Computed values

GaSb in F-43m, coherent twin interface on the (111) plane, a rotation twin, under 2% compressive biaxial strain in the plane
functional: PBEsol on r²SCAN geometries
remark: not checked against measurements
planar fault energy: 15.1 mJ/m²

BAs in F-43m, 3-layer microtwin on (111), both faces together
functional: HSE06 on r²SCAN geometries
remark: not checked against measurements
planar fault energy: 29.7 mJ/m²

InP in P63mc, inversion domain boundary of the type IDB* on (11-20)
functional: DFT (r2SCAN)
remark: not checked against measurements
planar fault energy: 207 mJ/m²

SiC in F-43m, APB on (110), after sliding sideways from the ideal structure, with 2×10²⁰ free holes per cm³
functional: HSE06 on r²SCAN geometries
remark: not checked against measurements; the cell has little or no gap
planar fault energy: 2100 mJ/m²

Os in P6_3/mmc, (0001) intrinsic stacking fault with ...ABABCBCB... stacking, under 3% tensile strain along the plane's normal, counting the work against that constant stress
functional: DFT (r2SCAN)
remark: not checked against measurements
planar fault energy: 329 mJ/m²

PbS in Fm-3m, (111) CTB centred on a cation layer
functional: LDA on r²SCAN geometries
remark: not checked against measurements
planar fault energy: 192 mJ/m²

ZnTe in F-43m, coherent twin interface on the (111) plane, a rotation twin, under 2% tensile biaxial strain in the plane
functional: DFT (r2SCAN)
remark: not checked against measurements
planar fault energy: 14.6 mJ/m²

BN in F-43m, coherent twin interface on the (111) plane, a rotation twin, under 2% compressive biaxial strain in the plane
functional: LDA on r²SCAN geometries
remark: not checked against measurements
planar fault energy: 53.1 mJ/m²